Calculated properties

CCSD(T)//PBE0-D3(BJ) predicts that the gas-phase reaction Al(CH3CH(CH2)CH3)2(Me-amd) → Al(CH3CH(CH2)CH3)(Me-amd)(CH3) + CH3CHCH2 (Me-amd: N,N'-dimethylacetamidinate) (remark: the same calculation in ωB97M-V missed its lab check) has a reaction enthalpy at 298 K of 78.2 kJ/mol.
r2SCAN+rVV10 predicts that the reaction Si2H6(g) → Si2H5* + H* (dissociative adsorption) at the two atoms of one dimer (bare Si and bare Si) on clean Si(001)-2×1 at an in-plane strain of −3.0% (2.22 nm² cell) has a zero-point correction to the activation barrier (from the adsorbed state) of -0.01 eV, a zero-point correction to the transition-state energy (relative to the separated reactants) of 0.01 eV, a zero-point correction to the adsorption energy before reaction of 0.02 eV and a zero-point correction to the reaction energy (from the separated reactants to the product) of 0.04 eV.
ωB97M-V//ωB97X-D3(BJ) predicts that the gas-phase dissociative electron attachment e⁻ + Ir(CO)3(NO) → Ir(CO)3 + NO⁻ (remark: not checked against measurements) has a thermochemical threshold energy at 0 K of 1.62 eV.
PBEsol ΔSCF on r2SCAN+rVV10 geometries predicts that a surface O atom (bonded to 3 Mo, and to Al of the adsorbate; 0.1 Å above the adsorbate-free surface's top heavy atom) beside intact adsorbed AlMe2(OiPr) on O-covered Mo(110) (0.50 ML, threefold sites, 2×1) (coverage 0.89 per nm²) (remark: its lab check passed, but had no case like this; at best metastable, as a reacted form is lower) has a core-level O 1s binding energy (from the Fermi level, calibrated to one measured line) of 531.13 eV.
ωB97M(2)//PBE0-D3(BJ) gives the gas-phase reaction SnCl3(O2CH) → SnCl3 + O2CH (remark: not checked against measurements) a bond dissociation enthalpy at 298 K of 362.4 kJ/mol.
HSE06 predicts that near-interface Hf interstitial in the m-HfO₂(001)/a-SiO₂ stack (1.1 Å into the amorphous SiO2 from interface 2, bonded to 5 O at charge +4, bonded to 6 O at charge -2) (remark: one site in one model; one charge is only metastable; includes a wider rearrangement of the stack; the defect moves or rebonds away from this site; this method missed its lab check; includes rebonding) has a vertical level above valence band of monoclinic HfO2 (charge -1 to 0) of 3.53 eV, a relaxation energy after the vertical transition (charge -1 to 0) of 2.24 eV and a mass-weighted displacement ΔQ between the charge states (0/-1) of 11.6 amu^½ Å.
RPBE//r2SCAN+rVV10 gives the reaction Y* + H(Me2amd)(g) → Y(Me2amd)* + H* (on O) (Me2amd = N,N'-dimethylacetamidinate) at a top Y atom (originally bonded to 5 O) on clean Y₂O₃(111) surface of the bixbyite phase (1.94 nm² cell) (remark: not checked against measurements; a state may be metastable) a reaction energy of the ligand's uptake of -0.61 eV.
rev-vdW-DF2//r2SCAN+rVV10 predicts that an inhibitor layer of butyl(dimethylamino)dimethylsilane (bound by SiMe2(nBu)(NMe2) → SiC8H20N* + ½ H2) on bare ruthenium(0001) (1.57 nm² cell) (remark: r2SCAN+rVV10 missed its lab check on layers' densities and losses) has a saturation coverage (until sites run out or further molecules gain over 1.4 eV less than the first) of 1.9 molecules per nm².
r2SCAN-D4//ωB97X-D3(BJ) gives electron-attachment-induced fragmentation of gaseous Pd(OAc) into OAc⁻ and a neutral palladium atom (remark: not checked against measurements) a thermochemical threshold energy at 0 K of 0.15 eV.
r2SCAN + a Boltzmann size-effect model predicts that ScNi₂Si₂ in #139 ((001) top surface, current in that plane and perpendicular to [100], single crystal with fully diffuse surfaces) (remark: not checked against measurements; its bulk resistivity comes from a calculation that missed its lab check) has a square-wire resistivity at 295 K (5 nm wide) of 47.7 μΩ cm, a square-wire resistivity at 295 K (10 nm wide) of 33.7 μΩ cm and a square-wire resistivity at 295 K (20 nm wide) of 26.9 μΩ cm.
PBE0-D3(BJ) gives gaseous SiH3(dmp) (dmp: 3-dimethylaminopropyl) a shortest Si-H distance (centre to ligand) of 1.487 Å, a longest Si-H distance (centre to ligand) of 1.500 Å, a Si-C distance (centre to ligand) of 1.890 Å, a Si-N distance (centre to ligand) of 2.758 Å, an intrinsic atomic orbital charge on the central Si of 0.64 e and a Bader charge on the central Si of 2.72 e.
HSE06 on r2SCAN geometries predicts that InGaZnO₄ in the R3m structure with 11.1% Ge occupancy of the In positions (dopant density 1.4×10²¹ cm⁻³) (crystal with Ga and Zn in separate layers, periodic array of neutral dopants, at the undoped r2SCAN lattice, no spin-orbit coupling) (remark: not checked against measurements) has a Fermi level above the conduction band edge of 1.369 eV.
B2GP-PLYP-D3(BJ)//ωB97X-D3(BJ) gives gaseous Zr(OMe) (name: methoxozirconium) (remark: spin-contaminated) an electronic energy of the quartet relative to the doublet of 0.44 eV.
ωB97M-V//r2SCAN+rVV10 predicts that P(NMe2)3 adsorbed on α-cristobalite SiO2(101) with 4.9 single silanols per nm² (coverage 0.61 per nm², intact) (remark: the same calculation in r2SCAN+rVV10 missed its lab check) has an adsorption energy (negative if bound) of -0.97 eV.
r2SCAN+rVV10 predicts that a polar o-phase (Pca21) ZrO₂ (001) film with 4 layers of metal ions and vacuum on both sides (polar axis c, with 2 × (O replaced by 2 F) on each face per 27 Å² cell, faces named by its polarization as cut) (remark: not checked against measurements; the film left that phase as it relaxed, and what it became depends on the search) has a mean bond length of F bound to 2 cations (at the polarization's positive face) of 2.12 Å, a mean Bader charge of F bound to 2 cations (at the polarization's positive face) of -0.75 e, a mean bond length of O bound to 3 cations (at the polarization's positive face) of 2.08 Å and a mean Bader charge of O bound to 3 cations (at the polarization's positive face) of -1.29 e.
PBEsol ΔSCF on r2SCAN+rVV10 geometries predicts that a Si atom (bonded to 3 C and Cl) of intact adsorbed SiMe3Cl on bare β-Si3N4(0001) (coverage 0.67 per nm²) (remark: its lab check passed, but had no case like this; the surface is metastable, as it has a lower form; at best metastable, as a reacted form is lower) has a core-level Si 2p3/2 binding energy (from the vacuum level of the adsorbate-free surface, calibrated to one measured line) of 107.44 eV and a core-level Si 2p3/2 binding-energy shift (relative to the substrate's own line) of 0.71 eV.
rev-vdW-DF2 gives SiClCH₃ adsorbed on Si-terminated PtSi(011) (axes b < a < c) a shortest bond from adsorbate Si to surface Si of 2.46 Å, a shortest bond from adsorbate Si to surface Pt of 2.48 Å, a C-H bond length within the adsorbate of 1.10 Å, a C-Si bond length within the adsorbate of 1.88 Å and a Si-Cl bond length within the adsorbate of 2.12 Å.
ωB97X-D3(BJ) predicts that gaseous CoH2F (name: fluorodihydridocobalt) (remark: a ground state's spin is unsure; a species has a lower, rearranged form) has a zero-point energy of 0.430 eV.
r2SCAN predicts that an O atom (bonded to 1 In, 1 Ga and 2 Zn; 2.61 Å from the defect) at an O vacancy holding two H (charge 0; as two H on metals; the missing O was bonded to 3 In and 1 Ga; nearest metals Ga at 1.9 Å, In at 2.3 Å, In at 2.3 Å, In at 2.4 Å and In at 3.5 Å) in amorphous InGaZnO_x (In/Ga/Zn molar ratio 5/1/3) (remark: not checked against measurements; a learned potential made the glass; with the core hole its sign may differ) has an initial-state O 1s binding-energy shift (relative to its element's mean in the defect-free film) of 0.07 eV and an initial-state O 1s binding-energy shift (relative to the same atom without the defect) of 0.16 eV.
HSE06 ΔSCF on r2SCAN+rVV10 geometries gives a surface In atom (bonded to 4 O, and to 2 F of the adsorbate; 1.3 Å below the adsorbate-free surface's top heavy atom) beside intact adsorbed MoF6 on amorphous InGaZnO4 with 6.9 OH per nm² (coverage 0.86 per nm²) (remark: its lab check passed, but had no case like this; one small patch, and a learned potential made the glass; the surface is metastable, as it has a lower form; at best metastable, as a reacted form is lower; a bond of the surface opens) a core-level In 3d5/2 binding-energy shift (relative to the substrate's own line) of 0.79 eV.
harmonic transition-state theory on optB88-vdW//rev-vdW-DF2 predicts that H loss from adsorbed Mo(NH)I₂ to give MoNI₂* and H* on β-Mo₂N(001) with Mo/N termination (remark: the same calculation in rev-vdW-DF2 missed its lab check on barriers; the program warned about an electronic state) has a log10 of the forward rate constant in s⁻¹ (200 °C) of 0.6, a log10 of the forward rate constant in s⁻¹ (300 °C) of 2.8 and a log10 of the forward rate constant in s⁻¹ (400 °C) of 4.3.
PBE0-D3(BJ)//ωB97X-D3(BJ) gives electron-induced dipolar dissociation (DD) of an isolated ZnF molecule into Zn⁺ and F⁻ (remark: not checked against measurements) a thermochemical threshold energy at 0 K of 8.97 eV.
LDA predicts that wurtzite GaN co-doped with Mg (4.17% of cation sites) and Zr (4.17% of cation sites) (stress-free, one quasi-random Ga44Mg2Zr2N48 cell) (remark: the same calculation in r2SCAN+rVV10 missed its lab check) has an optical permittivity perpendicular to c of 5.77 and an optical permittivity along c of 5.96.
PBEsol + defect scattering theory gives N substituting for Si in an off-center position in HfSi₂ in #63 (the 4c Si site whose nearest neighbor is Si at 2.39 Å) (remark: not checked against measurements) a residual resistivity in the dilute limit (averaged over directions) of 36.6 μΩ cm per at.%.
r2SCAN-D4//ωB97X-D3(BJ) predicts that the protonolysis reaction ZrF₄(g) + HI(g) → ZrF₃I(g) + HF(g) (remark: the same calculation in ωB97M-V missed its lab check on transition metals' reaction enthalpies) has a reaction enthalpy at 298 K of 41.1 kJ/mol.
scalar-relativistic r2SCAN gives an isolated Ca⁰–Zn⁰ atom pair (lowest electronic state found, relative to the separate atoms) (remark: not checked against measurements) an interaction energy (3 Å apart) of 0.001 eV and an interaction energy (3.25 Å apart) of -0.105 eV.
r2SCAN+rVV10 gives InMe3 adsorbed on amorphous HfO2 with 6.7 OH per nm² (coverage 0.84 per nm², intact) (remark: not checked against measurements; one small patch, and a learned potential made the glass) an adsorption energy (negative if bound) of -1.22 eV.
harmonic transition-state theory on rev-vdW-DF2 gives H* + RuHCl₃* → H₂* + RuCl₃* on Al-terminated RuAl(100) (remark: this method missed its lab check on barriers; a stray imaginary mode, so a lower structure may lie near; a lower minimum lies just before the saddle; no saddle was found on the path) a log10 of the forward rate constant in s⁻¹ (200 °C, per site at unit coverages) of 5.0, a log10 of the forward rate constant in s⁻¹ (300 °C, per site at unit coverages) of 7.3 and a log10 of the forward rate constant in s⁻¹ (400 °C, per site at unit coverages) of 8.9.
r2SCAN with HSE06 band edges predicts that interstitial P in WO3 in P21/c (in the growth that favours it most, with chemical potentials relative to the elements of -2.79 eV for P) (remark: a lower state may be missing; not checked against measurements) has a formation energy with Fermi level at valence band top (charge +3) of -5.56 eV.
PBE0-D3(BJ)//ωB97X-D3(BJ) gives gaseous RuO2F (name: fluorodioxoruthenium) an electronic energy of the quartet relative to the doublet of 0.20 eV.
harmonic transition-state theory on optB88-vdW//rev-vdW-DF2 predicts that the surface reaction CHCHCCHCHC_ads → CCHCHC_ads + C₂H₂_ads over W(110) (remark: the same calculation in rev-vdW-DF2 missed its lab check on barriers) has a log10 of the forward rate constant in s⁻¹ (200 °C) of 9.1, a log10 of the forward rate constant in s⁻¹ (300 °C) of 9.8, a log10 of the forward rate constant in s⁻¹ (400 °C) of 10.3 and a log10 of the backward rate constant in s⁻¹ (300 °C, per site at unit coverages) of -0.5.
B2GP-PLYP-D3(BJ)//ωB97X-D3(BJ) predicts that the gas-phase ion-pair formation e⁻ + Co(SiCl3)(CO)2 → Co(CO)2⁺ + SiCl3⁻ + e⁻ (remark: not checked against measurements; a ground state's spin is unsure) has a thermochemical threshold energy at 0 K of 6.23 eV.